DFT results

## Li₃AuSn (R3m)
r2SCAN+rVV10 results
net magnetic moment μ: 0.00 μ_B/atom

## RaBaPt2 (Amm2)
r2SCAN results
net magnetic moment μ: 0.00 μ_B/atom

## Th₂CN (P4/mmm)
r2SCAN results
net magnetic moment μ: 0.00 μ_B/atom

## K₂Te₃ (Pnma)
r2SCAN+rVV10 results
net magnetic moment μ: 0.00 μ_B/atom

## BPO4 (P2/c)
r2SCAN results
net magnetic moment μ: 0.00 μ_B/atom

## PtTe₂ (P2₁/c)
r2SCAN+D4 results
net magnetic moment μ: 0.00 μ_B/atom

## Ni₂AlSi₃ (P-4m2)
r2SCAN results
net magnetic moment μ: 0.00 μ_B/atom

## La2C2Cl (C2/m)
r2SCAN results
net magnetic moment μ: 0.00 μ_B/atom

## rhombohedral K₂Sn₂O₃
r2SCAN+rVV10 results
net magnetic moment μ: 0.00 μ_B/atom

## WSiO4 (C2/m)
PBEsol results
net magnetic moment μ: 0.00 μ_B/atom

## BaMgBiCl (P4/nmm)
r2SCAN+rVV10 results
net magnetic moment μ: 0.00 μ_B/atom

## LaIrI (P-3m1)
r2SCAN+rVV10 results
net magnetic moment μ: 0.00 μ_B/atom

## AgPb₂ (I4/mcm)
r2SCAN results
net magnetic moment μ: 0.00 μ_B/atom

## Ti₂W₅Co (P4/mmm)
r2SCAN results
remark: the magnetic order is undecided
net magnetic moment μ: 0.00 μ_B/atom

## Hg2TeO4 (C2/c)
r2SCAN+rVV10 results
net magnetic moment μ: 0.00 μ_B/atom

## Th2PaPt4 (P-1)
r2SCAN results
net magnetic moment μ: 0.00 μ_B/atom